Computed values

GGA-PBEsol gives random substitution of aluminum by germanium in Al [Fm-3m, #225] (25.0 for every 100 atomic sites of the perfect crystal) a density of 3.80 g/cm3 and a volume dilatation referred to a perfect lattice of as many sites (uncertain by no less than 0.5 percentage points) of 3.4 %.
r²SCAN+rVV10 gives HfO2 in the tetragonal P42/nmc structure with Sc replacing 12.5% of the cations, charge-balanced by vacancies on 3.12% of the O sites (epitaxially strained to the (001) plane of the polar phase at 0% biaxial strain, in its own lowest-energy orientation, single Hf28Sc4O62 SQS) (remark: the tetragonal cell is distorted, and is tetragonal only on average) a density of 9.676 g/cm3 and an effective polar vibrational mode frequency of 250 cm-1.